GGA-PBEsol gives grain-boundary diffusion of O along the (10-13)[1-210] symmetric tilt boundary of hcp Ru (remark: the same calculation in r2SCAN missed its lab check) an E_seg relative to the most stable bulk Ru site (negative = bound) of -1.16 eV.